DFT results

HSE06 gives Ga on Al's site next to a vacancy of Al in wurtzite AlN in P63mc (charge 0, spin 3/2, about Cs symmetry, nucleus: Al with 4 N at 1.86 to 1.89 Å, 3.76 Å from the atom with the most spin, mean of 2 alike) (remark: the isotropic part lacks core polarization) an isotropic hyperfine parameter a for ²⁷Al of -8.28 MHz and a ²⁷Al anisotropic hyperfine constant b (A∥ = a + 2b) of 0.44 MHz.
DD-PBE0 on HSE06 geometries predicts that the zinc-copper pair (Zn_Al–Cu_i) in alpha-aluminum(III) oxide in R-3c (charge +1, spin 1/2, about C1 symmetry, nucleus: Al with 6 O at 1.83 to 1.97 Å and 1 Cu at 2.28 Å, 2.28 Å from the atom with the most spin) (remark: the isotropic part lacks core polarization) has an isotropic hyperfine parameter a for ²⁷Al of -4.95 MHz and a ²⁷Al anisotropic hyperfine constant b (A∥ = a + 2b) of 0.98 MHz.